Calculated properties

compound, space group, theory, remark, result, experiment
MoVC, P3m1, PET-OMat-S (machine-learned potential), -, GH 115.7 GPa; polycrystalline Young's modulus (Hill) 298.0 GPa; second-order elastic constant C11 449.4 GPa; second-order elastic constant C12 124.4 GPa; second-order elastic constant C13 145.0 GPa; second-order elastic constant C33 386.8 GPa, -
PbAl2HfO6, P4/mmm, GGA-PBE, -, GH 118.9 GPa; polycrystalline Young's modulus (Hill) 296.1 GPa; second-order elastic constant C11 331.8 GPa; second-order elastic constant C12 153.8 GPa; second-order elastic constant C13 114.8 GPa, -
ZrMoN2, P-6, PET-OMat-S (machine-learned potential), -, GH 128.8 GPa; polycrystalline Young's modulus (Hill) 332.0 GPa; second-order elastic constant C11 412.9 GPa; second-order elastic constant C12 203.1 GPa; second-order elastic constant C13 153.2 GPa; second-order elastic constant C33 513.1 GPa, -
AuMnSb, I-4m2, PET-OMat-S (machine-learned potential), -, GH 8.89 GPa; polycrystalline Young's modulus (Hill) 25.66 GPa; frequency of the highest optical mode at Γ in the computed cell 152.9 cm-1; isotropic Poisson ratio (VRH) 0.444; longitudinal wave speed cL in a polycrystal 3.096 km s⁻¹; vt (polycrystal) 0.983 km s⁻¹, -
Sc2Fe3Ga, P63/mmc, PET-OMat-S (machine-learned potential), -, GH 57.04 GPa; polycrystalline Young's modulus (Hill) 142.3 GPa; second-order elastic constant C11 185.5 GPa; second-order elastic constant C12 54.50 GPa; second-order elastic constant C13 47.98 GPa; second-order elastic constant C33 173.2 GPa, -
Mg4GeSiO8, P3m1, PET-OMat-S (machine-learned potential), -, GH 57.31 GPa; polycrystalline Young's modulus (Hill) 146.0 GPa; second-order elastic constant C11 152.0 GPa; second-order elastic constant C12 77.73 GPa; second-order elastic constant C13 55.80 GPa; second-order elastic constant C33 317.0 GPa, -
ZrTiCo2As2, P-4m2, PET-OMat-S+D3(BJ) (machine-learned potential), -, GH 93.02 GPa; polycrystalline Young's modulus (Hill) 233.9 GPa; second-order elastic constant C11 286.9 GPa; second-order elastic constant C12 100.4 GPa; second-order elastic constant C13 94.89 GPa; second-order elastic constant C33 291.1 GPa, -
wurtzite GaSb, P63mc, GGA-PBEsol, -, GH 30.03 GPa; polycrystalline Young's modulus (Hill) 75.23 GPa; second-order elastic constant C11 95.57 GPa; second-order elastic constant C12 33.19 GPa; second-order elastic constant C13 22.56 GPa; second-order elastic constant C33 108.4 GPa, "GaSb (F-43m): Young's modulus = 85 GPa (polycrystal, 298 K); GaSb (phase not stated): shear modulus = 34.2 GPa (isotropic average)"
Al3P2Sb, P3m1, MACE-MPA-0 (machine-learned potential), -, GH 34.25 GPa; polycrystalline Young's modulus (Hill) 89.67 GPa; second-order elastic constant C11 129.2 GPa; second-order elastic constant C12 53.88 GPa; second-order elastic constant C13 48.50 GPa; second-order elastic constant C33 143.8 GPa, -
CaY2FeO6, R-3, MACE-MPA-0 (machine-learned potential), -, GH 34.42 GPa; polycrystalline Young's modulus (Hill) 90.77 GPa; second-order elastic constant C11 219.0 GPa; second-order elastic constant C12 87.80 GPa; second-order elastic constant C13 21.26 GPa; second-order elastic constant C33 115.8 GPa, -
Cd6ZnSeTe6, Cm, Stillinger-Weber (force field), -, GH 21.22 GPa; polycrystalline Young's modulus (Hill) 55.10 GPa; isotropic Poisson ratio (VRH) 0.298; longitudinal wave speed cL in a polycrystal 3.555 km s⁻¹; vt (polycrystal) 1.907 km s⁻¹; Debye temperature ΘD from the average sound velocity 199.3 K, -
ZrMoS4, P-6m2, GFN1-xTB (tight binding), doubtful: it relaxed to a cell whose proportions differ from the given one's by over 8%, GH 20.36 GPa; polycrystalline Young's modulus (Hill) 54.16 GPa; second-order elastic constant C11 128.3 GPa; second-order elastic constant C12 54.98 GPa; second-order elastic constant C13 16.87 GPa, -
Cs2AgYI6, Fm-3m, GGA-PBEsol, -, GH 8.35 GPa; polycrystalline Young's modulus (Hill) 22.21 GPa; second-order elastic constant C11 35.18 GPa; second-order elastic constant C12 15.16 GPa; second-order elastic constant C44 7.39 GPa, -
gallium phosphide, -, RPBE, -, GH 49.71 GPa; polycrystalline Young's modulus (Hill) 120.8 GPa; second-order elastic constant C11 118.3 GPa; second-order elastic constant C12 46.89 GPa; second-order elastic constant C44 62.06 GPa, "shear modulus = 56.5 GPa, Young's modulus = 142.9 GPa (zincblende, isotropic polycrystal average), C11 = 141.2 GPa (single crystal, 300 K), C12 = 62 GPa (cubic), C44 = 70.47 GPa (single crystal, 300 K)"
zinc-blende cadmium oxide, -, MACE-MPA-0+D3(BJ) (machine-learned potential), -, GH 14.13 GPa; polycrystalline Young's modulus (Hill) 40.37 GPa; second-order elastic constant C11 101.6 GPa; second-order elastic constant C12 90.93 GPa; second-order elastic constant C44 26.53 GPa; isotropic Poisson ratio (VRH) 0.429, -
Sr2CdAlBi4, I-4m2, PET-OMAD-S (machine-learned potential), -, GH 18.24 GPa; polycrystalline Young's modulus (Hill) 46.68 GPa; second-order elastic constant C11 59.87 GPa; second-order elastic constant C12 35.05 GPa; second-order elastic constant C13 24.50 GPa; second-order elastic constant C33 40.93 GPa, -
CdMnSe2, R-3m, MACE-MPA-0 (machine-learned potential), -, GH 25.68 GPa; polycrystalline Young's modulus (Hill) 67.97 GPa; second-order elastic constant C11 100.1 GPa; second-order elastic constant C12 44.64 GPa; second-order elastic constant C13 47.87 GPa; second-order elastic constant C33 96.98 GPa, -
Sr2ZrSnO6, P4mm, rigid-ion Morse (force field), -, GH 97.43 GPa; polycrystalline Young's modulus (Hill) 245.0 GPa; second-order elastic constant C11 349.3 GPa; second-order elastic constant C12 78.61 GPa; second-order elastic constant C13 80.16 GPa; second-order elastic constant C33 338.8 GPa, -
B2 YRh, Pm-3m, PET-OMAD-S (machine-learned potential), -, GH 31.45 GPa; polycrystalline Young's modulus (Hill) 86.17 GPa; second-order elastic constant C11 142.4 GPa; second-order elastic constant C12 94.35 GPa; second-order elastic constant C44 37.64 GPa; isotropic Poisson ratio (VRH) 0.370, -
Zr4SiGe3, Pmm2, PET-OMat-S (machine-learned potential), -, GH 47.71 GPa; polycrystalline Young's modulus (Hill) 123.8 GPa; isotropic Poisson ratio (VRH) 0.297; longitudinal wave speed cL in a polycrystal 5.280 km s⁻¹; vt (polycrystal) 2.836 km s⁻¹; Debye temperature ΘD from the average sound velocity 339.7 K, -
HgZn3S2Te2, P3m1, PET-OMAD-S (machine-learned potential), -, GH 19.49 GPa; polycrystalline Young's modulus (Hill) 52.04 GPa; second-order elastic constant C11 73.25 GPa; second-order elastic constant C12 38.83 GPa; second-order elastic constant C13 36.13 GPa; second-order elastic constant C33 112.4 GPa, -
Mn3Fe9Co4, Pmmm, MEAM (force field), -, GH 77.06 GPa; polycrystalline Young's modulus (Hill) 203.1 GPa; isotropic Poisson ratio (VRH) 0.318; longitudinal wave speed cL in a polycrystal 6.008 km s⁻¹; vt (polycrystal) 3.106 km s⁻¹; Debye temperature ΘD from the average sound velocity 455.5 K, -
MgCd2HgSe4, Cm, SevenNet-l3i5+D3(BJ) (machine-learned potential), -, GH 12.32 GPa; polycrystalline Young's modulus (Hill) 34.07 GPa; isotropic Poisson ratio (VRH) 0.382; longitudinal wave speed cL in a polycrystal 3.389 km s⁻¹; vt (polycrystal) 1.481 km s⁻¹; Debye temperature ΘD from the average sound velocity 163.4 K, -
WV2CrN4, P-3m1, SevenNet-0 (machine-learned potential), -, GH 72.88 GPa; polycrystalline Young's modulus (Hill) 201.3 GPa; second-order elastic constant C11 430.2 GPa; second-order elastic constant C12 276.8 GPa; second-order elastic constant C13 134.6 GPa; second-order elastic constant C33 580.9 GPa, -